Within r²SCAN, trigonal Ti9In3C2 [P-3m1, trigonal] is found to have an average Bader volume of Ti of 12.6 Å^3, an average Bader volume of In of 27.9 Å^3 and an average Bader volume of C of 14.2 Å^3.
Within r²SCAN, orthorhombic BaPd5Si2 [Immm, orthorhombic] is found to have a volume per atom of 18.1 Å^3/atom.